Calculated properties

1. GaInN$_3$Sc [#44], (001)-plane biaxial strain: -1.2%: GGA-PBEsol a-axis length 3.337 angstrom, b-axis length 3.348 angstrom, c 14.52 angstrom, crystal density 5.559 g cm⁻³, avg. NN distance r$_{NN}$ 2.036 angstrom, shortest Ga–X distance (X in the first shell) 1.978 angstrom
2. GaInO$_4$Zn [#160], uniaxially strained by -4.5% along [0001]: DFT-LDA a-axis length 3.331 angstrom, c 24.34 angstrom, crystal density 6.686 g cm⁻³, avg. NN distance r$_{NN}$ 1.938 angstrom, shortest In–X distance (X in the first shell) 2.155 angstrom, longest In bond length in the first coordination shell 2.173 angstrom; vs experimental value: GaInO4Zn (amorphous): density = 5.9 g/cm³ (film, X-ray reflectivity)
3. AlCoEr [#38]: GGA-PBE a-axis length 8.384 angstrom, b-axis length 5.355 angstrom, c 9.156 angstrom
4. Cl$_6$Rb$_2$W [#225], P = 0.5 GPa: GGA-PBE a-axis length 10.06 angstrom, crystal density 3.696 g cm⁻³, avg. NN distance r$_{NN}$ 2.645 angstrom, shortest Cl–X distance (X in the first shell) 2.384 angstrom, longest Cl bond length in the first coordination shell 2.384 angstrom, relative change in volume ΔV/V$_0$ -3.917 %; vs experimental value: Cl6Rb2W (K2PtCl6 type, Fm-3m) at ambient pressure: a = 10 Å (X-ray powder diffraction)
5. CSi [#156]: rev-vdW-DF2 a-axis length 2.798 angstrom, c 9.820 angstrom, crystal density 3.001 g cm⁻³, avg. NN distance r$_{NN}$ 1.795 angstrom; vs experimental value: CSi (4H, P63mc): density = 3.21 g/cm³
6. AlGaIn2N4 [Pm]: GGA-PBEsol a-axis length 5.473 angstrom, b-axis length 3.331 angstrom, c 5.768 angstrom, crystal density 6.038 g cm⁻³, avg. NN distance r$_{NN}$ 1.965 angstrom, β (conventional cell) 90.03 deg
7. AsNbPTa [#25], (001)-plane biaxial strain: +0.75%: r²SCAN a-axis length 3.410 angstrom, b-axis length 3.420 angstrom, c 11.52 angstrom, crystal density 9.387 g cm⁻³, avg. NN distance r$_{NN}$ 2.569 angstrom, shortest As–X distance (X in the first shell) 2.609 angstrom
8. Ba$_2$O$_6$TiZr [#123]: GGA-PBE a-axis length 5.823 angstrom, c 4.154 angstrom, crystal density 6.009 g cm⁻³, avg. NN distance r$_{NN}$ 2.203 angstrom, shortest O–X distance (X in the first shell) 1.995 angstrom, longest O bond length in the first coordination shell 2.122 angstrom